- litharge-type SnO, +2% biaxial strain in the (001) plane, other dimensions held: LDA energy relative to the unstrained cell 7.498 meV/atom, mean in-plane stress, positive in tension 3.769 GPa